Calculated properties

Q: What does PBEsol+D3(BJ) give for CsKS (P42/mmc) (remark: without LO-TO splitting)?
A: The highest Γ-point phonon frequency is 192 cm-1.